the study of a defect (r2SCAN, against HSE06's band edges) predicts that O vacancy in forsterite (Mg2SiO4) (Pnma) has an O vacancy formation energy under O-poor conditions with the Fermi level at mid-gap of 1.60 eV.
the study of a defect (r2SCAN, against HSE06's band edges) predicts that the point defect V_{O} in PbZrO3 (Amm2, orthorhombic) has an O vacancy formation energy under O-poor conditions with the Fermi level at mid-gap of 0.61 eV.
the study of a defect (r2SCAN, against HSE06's band edges) gives the point defect V_{O} in ordered In0.5Ga1.5O3 (P-1, triclinic) an O vacancy formation energy under O-poor conditions with the Fermi level at mid-gap of -0.11 eV.
the study of a defect (r2SCAN, against HSE06's band edges) gives the point defect V_{O} in Na3InO3 (P21/c, monoclinic) an O vacancy formation energy under O-poor conditions with the Fermi level at mid-gap of -0.78 eV.
the study of a defect (r2SCAN, against HSE06's band edges) gives the point defect V_{O} in BiScO4 (P-421m, tetragonal) an O vacancy formation energy under O-poor conditions with the Fermi level at mid-gap of 0.95 eV.
the study of a defect (r2SCAN, against HSE06's band edges) gives the point defect V_{O} in thortveitite-type Sc2Ge2O7 an O vacancy formation energy under O-poor conditions with the Fermi level at mid-gap of 0.18 eV.
the study of a defect (r2SCAN, against HSE06's band edges) predicts that O vacancy in SnTa2O6 (C2/c) has an O vacancy formation energy under O-poor conditions with the Fermi level at mid-gap of 1.89 eV.
the study of a defect (r2SCAN+rVV10, against HSE06's band edges) predicts that the point defect V_{O} in Rb4SnO3 (Pbca, orthorhombic) has an O vacancy formation energy under O-poor conditions with the Fermi level at mid-gap of 0.91 eV.
the study of a defect (r2SCAN, against HSE06's band edges) predicts that the point defect V_{O} in Ga3O3N (R-3m, rhombohedral) has an O vacancy formation energy under O-poor conditions with the Fermi level at mid-gap of 1.13 eV.
the study of a defect (r2SCAN, against HSE06's band edges) gives O vacancy in YBiO3 (R3c) an O vacancy formation energy under O-poor conditions with the Fermi level at mid-gap of 1.70 eV.
the study of a defect (r2SCAN, against HSE06's band edges) predicts that the point defect V_{O} in monoclinic RbTaO3 (C2/m, monoclinic) has an O vacancy formation energy under O-poor conditions with the Fermi level at mid-gap of -1.05 eV.